Simulation summary

Q: What does PBEsol ΔSCF on r2SCAN geometries give for the As_{Si}–Ge_{Si} complex in α-quartz SiO2 (charge +1, atom: O with 1 As at 1.68 Å and 1 Ge at 1.80 Å, 1.7 Å from the defect) (remark: such values missed their lab check)?
A: The change in oxygen 1s binding energy from its perfect-crystal value is 1.75 eV.